First-principles data

1. aluminum nitride, nearest-neighbor B_Al–Nᵢ pair, charge +2, spin 1/2, about Cs symmetry, nucleus: N with 1 N at 1.41 Å and 3 Al at 1.94 to 2.21 Å, 1.41 Å from the atom with the most spin: hybrid DFT (HSE06) ¹⁴N isotropic hyperfine coupling constant 2.08 MHz, dipolar hyperfine coupling T of ¹⁴N (A∥ = A_iso + 2T) 7.47 MHz, quadrupolar coupling constant CQ for nitrogen-14 5.55 MHz, asymmetry of the EFG tensor 0.23, integrated spin magnetization in the atom's Voronoi volume 0.119 electrons, Ns↑ − Ns↓ in the atom's PAW sphere 0.002 electrons